DFT results

We ran r2SCAN on monoclinic YLiP₄O₁₂ (space group C2/c, #15) and found that its P a-axis RMS displacement at 298 K is 0.072 Å, its root-mean-square displacement of phosphorus atoms along b at 298 K is 0.076 Å, its u_rms of P along c at 298 K is 0.079 Å, its O a-axis RMS displacement at 298 K is 0.099 Å, its root-mean-square displacement of oxygen atoms along b at 298 K is 0.098 Å and its u_rms of O along c at 298 K is 0.100 Å. When the N 1s core level of wurtzite AlN (space group P63mc) is calculated with HSE06, the binding energy below the valence band edge is 393.85 eV. We ran r2SCAN+rVV10 on CaAl2Si2-type Cd₂BaAs₂ (space group P3̄m1, #164) and found that its phonon free energy at 50 K is 20 meV per atom, its phonon free energy at 100 K is 13 meV per atom, its phonon free energy at 200 K is -14 meV per atom, its phonon free energy at 298 K is -53 meV per atom, its phonon free energy at 600 K is -216 meV per atom and its phonon free energy at 1000 K is -493 meV per atom. When trigonal VRuSrO₆ (space group P3, #143) (at 300 K) is calculated with r2SCAN, the wavenumber below which vibrational modes carry 50% of the heat current is 61 cm^-1 and the wavenumber below which vibrational modes carry 90% of the heat current is 158 cm^-1. We ran r2SCAN+SOC on p-type transport in α-WNbLiO₆ and found that its maximum power factor per unit relaxation time (PF/τ) at 300 K is 6.0 ×10¹⁰ W/(m K² s), its maximum power factor per unit relaxation time (PF/τ) at 600 K is 12 ×10¹⁰ W/(m K² s) and its maximum power factor per unit relaxation time (PF/τ) at 900 K is 18 ×10¹⁰ W/(m K² s). We ran HSE06+SOC on monoclinic SnRhS (space group P2₁/c, #14) and found that its Seebeck coefficient along the most conductive principal axis at 300 K without doping is 430 μV/K, its Seebeck coefficient along the most conductive principal axis at 600 K without doping is 230 μV/K, its Seebeck coefficient along the most conductive principal axis at 900 K without doping is 176 μV/K, its 300 K undoped thermopower along the axis of second-highest σ is 711 μV/K, its 600 K undoped thermopower along the axis of second-highest σ is 374 μV/K and its 900 K undoped thermopower along the axis of second-highest σ is 192 μV/K. When rhombohedral NiCaF₆ (space group R3̄, #148) is calculated with r2SCAN+U, the average vibrational frequency of the calcium atoms is 205 cm^-1, the average vibrational frequency of the nickel atoms is 402 cm^-1 and the average vibrational frequency of the fluorine atoms is 325 cm^-1. We ran r2SCAN on monoclinic Cu₃CaBa₂F₁₄ (space group C2/c, #15) (at 300 K) and found that its lattice thermal conductivity along the a axis is 1.0 W m-1 K-1, its lattice contribution to the b-axis thermal conductivity is 1.5 W m-1 K-1 and its lattice thermal conductivity along the c axis is 1.2 W m-1 K-1. When tetragonal AlHf₄As (space group I422, #97) is calculated with PBEsol+SOC, the ω_p is 2.8 eV, the v_F,rms is 0.41 ×10⁶ m/s, the Allen–Dynes logarithmically averaged phonon energy is 14 meV, the Allen–Dynes root-mean-square phonon frequency ω_2 is 16 meV, the λ⟨ω²⟩ is 58 meV² and the energy below which phonons contribute 50% of the EPC constant λ is 13 meV. We ran r2SCAN on monoclinic Al₂Ca₄Si₂O₁₁ (space group C2, #5) and found that its Ca a-axis RMS displacement at 298 K is 0.093 Å, its root-mean-square displacement of calcium atoms along b at 298 K is 0.085 Å, its u_rms of Ca along c at 298 K is 0.072 Å, its Al a-axis RMS displacement at 298 K is 0.062 Å, its root-mean-square displacement of aluminum atoms along b at 298 K is 0.060 Å and its u_rms of Al along c at 298 K is 0.061 Å. We ran r2SCAN on tetragonal GaBe₂CuSe₄ (space group I4̄2m, #121) and found that its n_o is 2.634 and its n (E ∥ c) is 2.649. We ran r2SCAN+U on trigonal CoAs₂O₆ (space group P3̄1m, #162) (at 300 K) and found that its κ_L is 20 W m-1 K-1, its isotopically pure lattice thermal conductivity is 20 W m-1 K-1, its lattice thermal conductivity of a polycrystal with 100 nm grains is 12 W m-1 K-1, its lattice thermal diffusivity is 7.0 mm²/s, its C_V is 2.85 MJ/(m³ K) and its anharmonic linewidth/frequency (heat-capacity-weighted, %) is 0.87. When hexagonal NiCo₅ (space group P6̄2m, #189) is calculated with PBEsol, the current-weighted MFP at 300 K is 63 nm and the current spin polarization (majority spin positive) is 92 %. When tetragonal GaInCu₂S₄ (space group I4̄2m, #121) is calculated with r2SCAN, the ion-clamped dielectric constant is 7.91, the ionic dielectric constant is 2.81, the real part of the refractive index is 2.81, the refractive index anisotropy (Δn) is 0.065, the reflectance in the transparent region below the gap is 0.226 and the electronic polarizability α_e is 26.4 Å³ per formula unit. When cubic BeCd₃Te₄ (space group P4̄3m, #215) is calculated with r2SCAN+rVV10, the phonon cut-off frequency ν_max is 406 cm^-1, the highest Γ-point LO phonon wavenumber is 406 cm^-1, the arithmetic mean of the phonon frequencies is 139 cm^-1, the Debye temperature Θ_D based on the mean phonon frequency ⟨ω⟩ is 267 K, the max. phononic bandgap width is 213 cm^-1 and the zero-point energy is 25.9 meV per atom. We ran HSE06+SOC on trigonal Pt₂TlS₃ (space group P3̄m1, #164) and found that its Seebeck coefficient at zero doping and T = 900 K is -228 μV/K.